Simulation summary

1. silanol-terminated SiO2(101) in the α-cristobalite structure, α_OH = 4.9 OH/nm² (single silanols only), reaction O-AlMeCl* + NH3 → O-AlCl(NH2)* + CH4 (co-reactant's ligand exchange; following O-H* + AlMe2Cl → O-AlMeCl* + CH4; the grafted Al is bonded to one O and one OH of the surface), slab model with a 1.63 nm² lateral cell: transition-state theory on HSE06-D3(BJ)//r2SCAN+rVV10 (remark: r2SCAN+rVV10 missed its lab check on barriers) log10 of the rate of crossing the barrier in s⁻¹ (from the gas at 1 Torr, per free site, 400 °C) 0.8, log10 of the rate constant of crossing the barrier in s⁻¹ (from the adsorbed state, 100 °C) -5.3, log10 of the rate constant of crossing the barrier in s⁻¹ (from the adsorbed state, 200 °C) -1.8, log10 of the rate constant of crossing the barrier in s⁻¹ (from the adsorbed state, 300 °C) 0.6, log10 of the rate constant of crossing the barrier in s⁻¹ (from the adsorbed state, 400 °C) 2.2
2. Si(110), with one H on each top Si atom, etch step (*Si)(*SiH)2SiI + I2(g) → (*Si)(*SiH)SiI2 + *SiHI (I2 breaking the Si-Si chain bond), 1.25 nm² cell: transition-state theory on HSE06-D3(BJ)//r2SCAN+rVV10 with a ωB97M-V cluster correction (remark: r2SCAN+rVV10 missed its lab check on barriers; a lower path may exist) log10 of the rate of crossing the barrier in s⁻¹ (from the gas at 1 Torr, per free site, 25 °C) -31.7, log10 of the rate of crossing the barrier in s⁻¹ (from the gas at 1 Torr, per free site, 250 °C) -17.6, log10 of the rate of crossing the barrier in s⁻¹ (from the gas at 1 Torr, per free site, 600 °C) -10.0, log10 of the rate constant of crossing the barrier in s⁻¹ (from the adsorbed state, 25 °C) -27.1, log10 of the rate constant of crossing the barrier in s⁻¹ (from the adsorbed state, 250 °C) -10.4, log10 of the rate constant of crossing the barrier in s⁻¹ (from the adsorbed state, 600 °C) -1.6
3. clean adatom-covered Ge(111)-(2×2) surface, reaction H2S(g) → SH* + H* (dissociative adsorption; SH goes to the Ge adatom and H to the Ge rest atom) at an adatom and the nearest rest atom (bare Ge and bare Ge), slab model with a 1.66 nm² lateral cell: transition-state theory on r2SCAN+rVV10 (remark: this method missed its lab check on barriers) log10 of the rate of crossing the barrier in s⁻¹ (from the gas at 1 Torr, per free site, 300 °C) 3.1, log10 of the rate of crossing the barrier in s⁻¹ (from the gas at 1 Torr, per free site, 400 °C) 3.0, log10 of the rate of crossing the barrier in s⁻¹ (from the gas at 1 Torr, per free site, 500 °C) 2.9, log10 of the rate constant of crossing the barrier in s⁻¹ (from the adsorbed state, 300 °C) 9.5, log10 of the rate constant of crossing the barrier in s⁻¹ (from the adsorbed state, 400 °C) 9.7, log10 of the rate constant of crossing the barrier in s⁻¹ (from the adsorbed state, 500 °C) 9.8